Q: What does LAK on r2SCAN geometries give for BP:Si (F-43m, [Si] = 2.7×10²¹ cm⁻³, 6.25% of the B sublattice) (neutral dopants on a regular lattice, r2SCAN cell of the dopant-free crystal, SOC off) (remark: not checked against measurements; the Fermi level is uncertain)?
A: The Fermi level above the conduction band edge is 0.465 eV.

Task: estimate the TASK on r2SCAN geometries result for In:CdSe in the wurtzite (P6₃mc) structure at [In] = 2.4×10²⁰ cm⁻³, i.e. 1.39% of the Cd sites (periodically arranged neutral impurities, cell dimensions from r2SCAN+rVV10 for the undoped crystal, no spin-orbit interaction) (remark: not checked against measurements).
Answer: Fermi level above the conduction band edge (undoped host with as many electrons in rigid bands) 0.683 eV and density of states at the Fermi level (undoped host with as many electrons in rigid bands) 7.1e+20 per eV per cm³